DFT results

Task: estimate the DFT (PBEsol) result for the (110) surface of Mo2W3 in I4/mmm (slab thickness = 4.4 Å).
Answer: mean distance to the closest neighbouring atom 2.565 angstrom, film thickness t from the outermost nuclear positions 2.066 angstrom and smallest interatomic separation 2.561 angstrom

Task: estimate the DFT (PBEsol) result for the (001) surface of K2NiF4-type CrO4Sr2 (slab thickness = 12.5 Å).
Answer: near-Fermi-level density of states (DOS, window half-width ≈ 0.2 eV) 0.395 states/eV per atom, spin polarization near the Fermi level 91.08 % and largest atomic spin magnetic moment 1.478 μB

Task: estimate the DFT-LDA result for CSi6Sn in P-42m.
Answer: near-Fermi-level density of states (DOS, window half-width ≈ 0.4 eV) 0.201 states/eV per atom and ΔH_mix relative to SnSi3 (P-4m2) and CSi3 (P-4m2) 114.6 meV/atom

Task: estimate the optB88-vdW result for the (001) surface of NbPS in Immm (slab thickness = 6.0 Å).
Answer: work function φ 5.3 eV